Computed values

[DFT (r2SCAN)] TlVO3 in Pc: cell volume per atom = 18 Å^3/atom
[DD-RSH-CAM with spin-orbit coupling] SrLaAlTiO6 in F-43m: computed band-gap energy = 5.6 eV